First-principles data

Q: What does BLYP give for triclinic MnTiF₆ [P-1, No. 2]?
A: The net spin moment is 0.00 μB per atom.